When HfRuCoAl [F-43m] is calculated with PBEsol, the bulk modulus B is 204 GPa. When CaZrGa [P4/nmm] is calculated with HSE06, the bulk modulus B is 49 GPa. We ran PBEsol on HgInPSe [No. 160] and found that its bulk modulus B is 59 GPa. When CrMo [No. 227] is calculated with PBEsol, the bulk modulus B is 271 GPa.